First-principles data

| compound | symmetry | case | theory | remark | result | measured |
|---|---|---|---|---|---|---|
| eta2-AlCu | C2/m, #12 | - | r2SCAN meta-GGA | - | density 5.51 g/cm3; E$_{hull}$ (compound itself excluded from the hull) -10 meV per atom; cohesion energy 3.98 eV per atom; total DOS at the Fermi energy 0.19 per eV per atom | density 5.31 g/cm³ (η) |
| tetragonal holmium copper phosphide HoCuP$_{2}$ | P4/nmm, #129 | (112) facet | RPBE | on (112), nearest to Ho and P | dissociative adsorption barrier of gas-phase NH$_{3}$ (RPBE) 0.39 eV; RPBE activation energy for NH$_{3}$* dissociation 1.19 eV; transition-state energy E$_{TS}$ for dissociative adsorption of NH$_{3}$ with the RPBE functional 0.39 eV; DFT-RPBE energy of side-by-side NH$_{3}$ dissociation products 0.29 eV | - |
| Al$_{6}$Ga$_{30}$N$_{36}$:C | - | - | HSE06 level and multiphonon plus radiative capture, with detailed balance | - | temperature of the DLTS peak maximum 475 K | - |
| HP-bismuth sesquioxide | - | - | r2SCAN meta-GGA | - | density 9.64 g/cm3; E$_{hull}$ (compound itself excluded from the hull) 35 meV per atom; cohesion energy 3.87 eV per atom | Bi2O3 (P21/c): cohesive energy 3.5977 eV per atom (298 K, standard enthalpy of atomisation); Bi2O3 (α, P21/c): density 9.4 g/cm³ (X-ray density) |
| tetragonal titanium antimonide Ti$_{5}$Sb$_{3}$ | I4/mcm, #140 | - | r2SCAN meta-GGA | the magnetic order is undecided | max. atomic moment 0.17 μB; volume magnetization μ$_{0M}$ 0.08 T; absolute spin polarisation at the Fermi level 1 %; E(lowest non-FM order) − E(FM) 1.3 meV per magnetic atom | - |
| cubic intermetallic LaNi$_{4}$Cd | F$\bar{4}$3m, #216 | - | r2SCAN meta-GGA | - | net spin moment 0.1 Bohr magnetons per atom | - |
| anti-CdCl2-type yttrium hypocarbide | - | (0001) facet | r2SCAN+rVV10 | - | γ$_{surf}$ 1.0 J m-2 | - |
| tetragonal lithium yttrium tetrafluoride | I4$_{1}$/a, #88 | - | an optimally tuned hybrid with spin-orbit coupling | - | theoretical E$_{g}$ 13.5 eV | optical gap 10.7 eV (single crystal, reflection spectra) |
| monoclinic ZnBa$_{2}$AsN | P2$_{1}$/m, #11 | - | r2SCAN meta-GGA | - | average volume per atom 26 Å³ per atom | - |
| cubic lithium magnesium palladium antimonide LiMgPdSb | F$\bar{4}$3m, #216 | - | r2SCAN+rVV10 | - | net spin moment 0.0 Bohr magnetons per atom | - |
| MoSe2, doped with 10^20.6 cm⁻³ Ta, grown at 1100 °C with anion share 0.8 | - | - | r2SCAN | an upper limit | log₁₀(compensating charge density/cm⁻³) 12 | - |
| rhombohedral sodium erbium selenide NaErSe$_{2}$ | R$\bar{3}$m, #166 | - | r2SCAN meta-GGA | - | density 5.78 g/cm3; E$_{hull}$ (compound itself excluded from the hull) -147 meV per atom | - |